Simulation summary

According to rev-vdW-DF2//r2SCAN+rVV10, a neutral Al atom on Si's site in hydrogen-covered 4H-SiC(11-20) (periodic surface cell, 1.07 nm²) (remark: r2SCAN+rVV10 missed its lab check) has a segregation energy from the fifth atomic layer to the top atomic layer (negative if favourable) of 0.34 eV, a segregation energy from the fifth atomic layer to the second atomic layer (negative if favourable) of 0.10 eV, a segregation energy from the fifth atomic layer to the third atomic layer (negative if favourable) of 0.00 eV, a segregation energy from the fifth atomic layer to the fourth atomic layer (negative if favourable) of 0.01 eV and a segregation energy from the fifth atomic layer to the top atomic layer, with that site's H gone to the gas as ½ H2 (negative if favourable) of -0.56 eV.

At the HSE06-D3(BJ)//r2SCAN+rVV10 level, a neutral Al atom on Ga's site in GaN(11-20) clean surface (periodic surface cell, 1.14 nm²) (remark: r2SCAN+rVV10 missed its lab check) shows a segregation energy from the fifth atomic layer to the top atomic layer (negative if favourable) of 0.31 eV, a segregation energy from the fifth atomic layer to the second atomic layer (negative if favourable) of -0.04 eV, a segregation energy from the fifth atomic layer to the third atomic layer (negative if favourable) of 0.03 eV and a segregation energy from the fifth atomic layer to the fourth atomic layer (negative if favourable) of -0.01 eV.

At the HSE06-D3(BJ)//r2SCAN+rVV10 level, a neutral Mg atom on Ga's site in clean GaN(11-20) (1.14 nm² cell) (remark: r2SCAN+rVV10 missed its lab check; its electronic state is in doubt; may include the trapping of the dopant's carrier) shows a segregation energy from the fifth atomic layer to the top atomic layer (negative if favourable) of -1.13 eV, a segregation energy from the fifth atomic layer to the second atomic layer (negative if favourable) of -0.58 eV, a segregation energy from the fifth atomic layer to the third atomic layer (negative if favourable) of -0.14 eV and a segregation energy from the fifth atomic layer to the fourth atomic layer (negative if favourable) of -0.05 eV.

At the rev-vdW-DF2//r2SCAN+rVV10 level, a neutral P atom on N's site in bare (11-20) face of AlN (slab area 1.07 nm² per cell) (remark: r2SCAN+rVV10 missed its lab check) shows a segregation energy from the fifth atomic layer to the top atomic layer (negative if favourable) of -3.30 eV, a segregation energy from the fifth atomic layer to the second atomic layer (negative if favourable) of -0.48 eV, a segregation energy from the fifth atomic layer to the third atomic layer (negative if favourable) of -0.33 eV and a segregation energy from the fifth atomic layer to the fourth atomic layer (negative if favourable) of -0.04 eV.